rev-vdW-DF2 gives the point defect Ti_Hf in HfZrN₂ (space group P3̄m1) (1-in-8 replacement) a density of states within about 0.4 eV of the Fermi level of 0.275 states/eV per atom.
PBE predicts that ZrCl₃ (space group P6₃/mcm) (remark: doubtful) has a density of states within about 0.4 eV of the Fermi level of 0.318 states/eV per atom.
PBEsol gives a neutral O vacancy (next to 2 Hf, 1 Nb and 1 Zr) in HfZrNb2O8 (space group Pm) (24-atom cell) a density of states within about 0.4 eV of the Fermi level of 0.419 states/eV per atom.
r2SCAN gives the point defect Nᵢ× in Fe₂Ni (space group Immm) (supercell size: 27 atoms) a density of states within about 0.4 eV of the Fermi level of 0.667 states/eV per atom, a spin polarisation near the Fermi level of -53.35 %, a net spin moment of the cell of 54.63 μB and a largest spin moment on one atom of 2.876 μB.
optB88-vdW gives the point defect Va_Se× (site 2 of 4) in TaTi₃Se₈ (space group P3̄m1) (supercell size: 36 atoms) a density of states within about 0.4 eV of the Fermi level of 0.460 states/eV per atom.
PBEsol gives GdY5 (space group Pm) a density of states within about 0.4 eV of the Fermi level of 1.725 states/eV per atom, a spin polarisation near the Fermi level of -7.69 % and a largest spin moment on one atom of 7.278 μB.
MS2 predicts that the point defect As_C (site 3 of 5) in MoSi₄C₅ (space group P3m1) (1-in-20 replacement) has a density of states within about 0.4 eV of the Fermi level of 0.169 states/eV per atom.
rev-vdW-DF2 predicts that the point defect I_Te in a sheet of HfSiTe (in-plane biaxial strain ε = +0.5%, substitution fraction 1/8) (remark: doubtful) has a density of states within about 0.4 eV of the Fermi level of 0.278 states/eV per atom.
r2SCAN predicts that the point defect Va_Nb× in TiNbCo₄ (space group F4̄3m) (supercell size: 24 atoms) has a density of states within about 0.4 eV of the Fermi level of 1.350 states/eV per atom.
PBEsol predicts that the (1 1 1) facet of geversite (PtSb₂) (11.2 Å thick film) (remark: doubtful: the cells may differ in a second way, such as a distortion that only some of them made, so their differences needn't come from the stated change) has a density of states within about 0.4 eV of the Fermi level of 0.402 states/eV per atom.
AM05 predicts that the point defect N_C (site 4 of 4) in Sn₂Si₃C₄Ge (space group Cm) (1-in-12 replacement) has a density of states within about 0.4 eV of the Fermi level of 0.161 states/eV per atom.
PBE gives CSi₅ (space group C2/m) a density of states within about 0.4 eV of the Fermi level of 0.077 states/eV per atom.